At the PET-OMAD-S (machine-learned potential) level, Sr$_4$Ag$_4$TeS$_3$Br$_4$ [I4mm, no. 107] (remark: doubtful: the cell and its end members may not have kept one structure) shows an E$_{mix}$ (ref. SrAgTeBr and SrAgSBr, both P4/nmm) of 1.817 meV/atom.
According to HSE06, In$_8$N$_4$P$_2$SbAs [Cm, no. 8] has a mean density of states in a window of roughly ±0.4 eV centred on E$_F$ of 0.096 states/eV per atom.